{"compound": "migration of Zn along a Σ3 [1-10](111) symmetric tilt grain boundary in fcc-Cu", "method": "DFT (PBEsol)", "remark": "the same calculation in r2SCAN missed its lab check", "Em(Zn_Cu–V_Cu) along [1-10] [eV]": 0.79, "Em(Zn_Cu–V_Cu) along [11-2] [eV]": 0.79}
{"compound": "α-AlF3(01-12) at its sixfold-coordinated site", "system": "reaction Al* + 3 F* + 2 CF3COOH(g) → Al vacancy + AlF(CF3COO)2(g) + 2 HF(g) at a top Al atom (originally bonded to 6 F), 1.92 nm² cell", "method": "RPBE//r²SCAN+rVV10", "remark": "r2SCAN+rVV10 missed its lab check on which materials etch", "energy change of the overall reaction per etched atom [eV]": 3.54}
{"compound": "near-interfacial V_O defect with one N atom added, a-SiO2 on a-InGaZnO4", "system": "6.4 Å into the amorphous InGaZnO4 from interface 1", "method": "hybrid DFT (HSE06)", "remark": "one site in one model; a nearby site is lower; a lower state of another sort isn't counted; a lower structure may be missing; the defect moves or rebonds away from this site; includes a wider rearrangement of the stack; an unsure charge correction; not checked against measurements", "detachment energy of nitrogen as a free atom when the Fermi level lies at the valence band edge of amorphous InGaZnO4 [eV]": 9.94, "nitrogen binding energy (positive when bound, relative to the free atom) for a midgap Fermi level in amorphous InGaZnO4 [eV]": 6.00}
{"compound": "Br-covered (11.5 per nm²) rearranged C54-TiSi2(001), starting from the bare surface", "system": "1.57 nm² cell", "method": "r²SCAN+rVV10", "remark": "a rebuilt layer, which a real surface needn't reach", "mean Bader charge before modification of surface Si bonded to 1 Br of the added atoms [e]": -0.55, "post-modification mean Bader charge of surface Si bound to 1 added Br [e]": 0.12, "mean length of the intact back bonds to Si, Ti before the modification (surface Si bonded to 1 Br of the added atoms) [Å]": 2.550, "mean length of the intact back bonds to Si, Ti after the modification (surface Si bonded to 1 Br of the added atoms) [Å]": 2.675}
{"compound": "amorphous HfO2 on amorphous InGaZn4O7", "system": "Zn atom (bonded to 4 O at 1.95 to 2.06 Å; 2.6 Å from the defect's centre; 1.8 Å into the amorphous InGaZn4O7 from the interface) at an O vacancy (charge +2; 0.6 Å into the amorphous InGaZn4O7 from the interface) in a stack", "method": "r²SCAN ΔSCF on HSE06 geometries", "remark": "atoms' shifts narrowly missed their lab check; one small model of the interface; includes a wider rearrangement of the stack", "change in the same atom's Zn 2p binding energy on introducing the defect [eV]": 0.29}
{"compound": "Nb_2 cluster on the hydroxylated (-111) surface of monoclinic HfO2 with 2.3 nm⁻² terminal OH and 2.3 nm⁻² bridging OH", "system": "unreacted with the surface", "method": "r²SCAN+rVV10", "remark": "this method missed its lab check; rests on an intact structure that is metastable against reacting with the surface; the heaped form may be barely stable, or a saddle", "relative energy of the upright or heaped isomer with respect to the flat-lying isomer [eV]": 2.07}
{"compound": "In vacancy near the interface of Al2O3 on In-terminated InP(001)", "system": "6.5 Å into the InP from interface 1, the upper cation-terminated (001) face of InP against Al2O3, at a site bonded to 4 P", "method": "hybrid DFT (HSE06)", "remark": "one site in one model", "net spin moment of the cell at charge -2 [Bohr magnetons]": 1, "d(P–P), shortest across the vacancy in the -2 charge state [angstrom]": 3.62, "Hirshfeld spin population of the most spin-polarized atom, P, charge state -2 [Bohr magnetons]": 0.65}
{"compound": "reaction Ru(tmm)(CO)3(g) + HCHO(g) → Ru(s) + CH3CCH(g) + 1/2 C2H2(g) + 4 CO(g) + 3/2 H2(g)", "system": "tmm: trimethylenemethane", "method": "RPBE//rev-vdW-DF2", "remark": "this method missed its lab check, putting depositions too far uphill", "ZPE-uncorrected reaction energy (electronic energies only) [eV]": 4.94, "Gibbs free energy of reaction at 200 °C and 1 bar partial pressure of each gas [eV]": 0.88, "Gibbs free energy of reaction at 300 °C and 1 bar partial pressure of each gas [eV]": 0.15, "Gibbs free energy of reaction at 400 °C and 1 bar partial pressure of each gas [eV]": -0.58}
{"compound": "diamond-cubic Ge", "space_group": "Fd-3m", "system": "In on Ge's site next to a vacancy of Ge, at the measured lattice, charge -2, spin 1/2, about C2h symmetry, nucleus: Ge with 3 Ge at 2.45 to 2.50 Å and 1 In at 2.86 Å, with the most spin, mean of 4 alike", "method": "DD-PBE0 on HSE06 geometries", "remark": "probably depends on the cell's size; sensitive to the k-mesh; the isotropic part lacks core polarization", "a_iso(⁷³Ge) [MHz]": -44.5, "uniaxial part (A∥ − A_iso)/2 of the Ge-73 hyperfine tensor [MHz]": -4.18}
{"compound": "clean monoclinic ZrO2(-111)", "system": "ordered monolayer of the carboxylic acid C7H5F9O2 (R-COOH → RCOO* + H*, R = 1H,1H,2H,2H-perfluorohexyl, H* on a surface anion), 2.25 molecules per nm², 1 per cell", "method": "rev-vdW-DF2", "remark": "this kind of calculation missed its lab check; such tilts were far too large", "θ_tilt of the chains (vs surface normal) [degrees]": 62}
{"compound": "HfZrO4", "space_group": "Pc", "system": "La on Zr's site next to N on O's site, polar orthorhombic phase, Hf and Zr in alternate (001) planes, charge 0, on the O site with 2 Zr at 2.04 to 2.16 Å and 1 Hf at 2.13 Å, atom: Hf with 6 O at 2.00 to 2.25 Å and 1 N at 2.14 Å, 2.1 Å from the defect", "method": "HSE06 ΔSCF on r²SCAN geometries", "remark": "such values missed their lab check, which had only other elements; the frozen core may make Hf's shifts 10 to 20% too large", "ΔEB(Hf 4f) relative to the perfect crystal [eV]": -0.24}
{"compound": "aqueous conversion of [Ti(C2O4)3]²⁻ (distorted octahedral, singlet, ligand bound by 6 carboxyl O) to [Ti(C2HO4)(C2O4)2(OH)]²⁻ (octahedral, singlet, ligand bound by 5 carboxyl O, protonated at carboxyl O)", "system": "balanced by liquid water; ligand, in any protonation state: oxalate", "method": "r²SCAN-D4/SMD//B3LYP-D4 with no outer waters", "remark": "not checked against measurements", "standard free energy change ΔG° at 25 °C [kJ/mol]": 27.8}
{"compound": "2H-WSe2 (P63/mmc) with N on 1% of the Se sites (3.2×10²⁰ cm⁻³)", "system": "bulk layered crystal, periodic array of neutral dopants, at the undoped r2SCAN+rVV10 lattice, no spin-orbit coupling", "method": "TASK on r²SCAN+rVV10 geometries", "remark": "not checked against measurements; its carriers are neither clearly free nor bound; the valence band edge is ill-defined", "doping-induced valence-band-edge shift ΔEv for the lowest split component (minority spin) [eV]": -0.285, "spectral weight of the lowest VBM-derived level (minority spin) [%]": 32, "doping-induced valence-band-edge shift ΔEv for the second-lowest split component (minority spin) [eV]": 0.214, "spectral weight of the second-lowest minority-spin level derived from the valence-band edge [%]": 65}
{"compound": "a single Mo adatom on Pt(111) with a quarter monolayer of N", "method": "r²SCAN+rVV10", "remark": "this method missed its lab check on metal adatoms; the program warned about an electronic state; the added element's arrangement is assumed; one such structure, met by chance", "Ead from the free atom, after surface incorporation or rearrangement [eV]": -5.231}
{"compound": "Si0.5Ge0.5(100), with OH on each dimer's Si and H on its Ge, on alternate sides of the row", "system": "N atom (in C8H26N4Sn; bonded to 2 C and Sn) of reacted Sn(NMe2)4 (turned into C8H26N4Sn (with H2 from the slab, on Ge)), coverage 0.82 per nm²", "method": "r²SCAN+rVV10", "remark": "one random arrangement of the alloy; other products may be lower", "d_N-C [angstrom]": 1.44, "d_N-Sn [angstrom]": 2.05, "z − z(top heavy atom of the adsorbate-free surface) [angstrom]": 2.4}
{"compound": "reaction Mo(CH2CHCH2)Cp(CO)2* + H* → Mo(CH2CHCH2)(CO)2* + CpH* on Mo(321)", "method": "harmonic transition-state theory on rev-vdW-DF2", "remark": "this method missed its lab check on barriers; an adsorbate's ring lies on the surface, and has nearly left its metal; the barrier may be far too high, as the path may not begin at the reactant's lowest pose; only an estimate, as no saddle converged", "log10 of the forward rate coefficient in s⁻¹ per surface site at 200 °C, for unit coverages of the reactants": 0.8, "log10 of the forward rate coefficient in s⁻¹ per surface site at 300 °C, for unit coverages of the reactants": 3.0, "log10 of the forward rate coefficient in s⁻¹ per surface site at 400 °C, for unit coverages of the reactants": 4.5}
{"compound": "gas-phase abstraction W((CH3)3CN)2(N(CH3)2)2 + OH → W(CH3C(CH2)(CH3)N)((CH3)3CN)(N(CH3)2)2 + H2O", "method": "r²SCAN-D4//ωB97X-D3(BJ)", "remark": "the same calculation in ωB97M-V missed its lab check on transition metals' reaction enthalpies", "reaction enthalpy ΔHr (298 K) [kJ/mol]": -70.5}
{"compound": "bcc Fe", "space_group": "Im-3m", "system": "Ge on Fe's site", "method": "DFT (PBEsol)", "m_loc (solute) [Bohr magnetons]": 0.0, "change in total magnetic moment due to the defect [Bohr magnetons]": -2.9}
{"compound": "near-interface B_Si in SiO2/4H-SiC (polar faces)", "system": "1.5 Å into the amorphous SiO2 from interface 2, the C face, (000-1), of 4H-SiC against SiO2, at a site bonded to 1 C + 3 O, Fermi level at the VBM of 4H-SiC, against α-rhombohedral B and Si", "method": "DFT (r2SCAN)", "remark": "one site in one model; not checked against measurements", "E^f (q = +1) [eV]": 2.37, "E^f (q = 0) [eV]": 2.21, "E^f (q = -1) [eV]": 3.03}
{"compound": "gaseous P(NH2)(OtBu)2", "system": "name: aminobis(tert-butoxy)phosphine", "method": "ωB97M-V//ωB97X-D3(BJ)", "remark": "the ion is at best metastable", "⟨r²⟩^(1/2) of the extra electron's orbital in the dissociated anion [angstrom]": 1.9}
{"compound": "amorphous In-Ga-Zn oxide (In:Ga:Zn = 3:1:1)", "system": "In atom (bonded to 6 O at 2.06 to 2.31 Å), defect-free, quenched sample 7", "method": "LAK on r²SCAN geometries", "remark": "such values missed their lab check, which had only other elements; a learned potential made the glass", "QCC C_Q for In-115 [MHz]": -139}
{"compound": "hydroxylated In2O3(111) (bixbyite) with 3.4 μ-OH per nm²", "system": "reaction O-H* + ZrCl4 → O-ZrCl3* + HCl (first ligand exchange), 1.78 nm² cell", "method": "r²SCAN+rVV10", "remark": "not checked against measurements; includes a rearrangement of the surface", "ΔE_ads of the pre-reaction complex (negative when bound) [eV]": -2.96}
{"compound": "amorphous SiO2 with 4.1 OH per nm²", "system": "band of the antisymmetric C-H stretch of CH2 bonded to C and N (the higher in wavenumber of 2 such; one mode per cell) at the reacting site before the step O-H* + (O)2Hf(NEtMe)2* → (O)3Hf(NEtMe)* + HNEtMe (earlier: Hf(NEtMe)4 binds at O-H and loses NEtMe as HNEtMe, then the grafted group loses NEtMe as HNEtMe to another O-H), 1.5 nm² cell", "method": "rev-vdW-DF2", "remark": "such values missed their lab check in r2SCAN+rVV10; one small patch, and a learned potential made the glass", "harmonic vibrational frequency [cm⁻¹]": 2949}
{"compound": "amorphous Ga2O3", "system": "Ga atom (bonded to 4 O; 3.48 Å from the defect) at an O vacancy (charge +2; the missing O was bonded to 3 Ga; nearest metals Ga at 1.9 Å, Ga at 2.1 Å, Ga at 2.4 Å, Ga at 3.5 Å and Ga at 3.5 Å)", "method": "LAK on r²SCAN geometries", "remark": "such values missed their lab check; a learned potential made the glass", "quadrupole interaction constant C_Q of the ⁷¹Ga nucleus [MHz]": -13.2}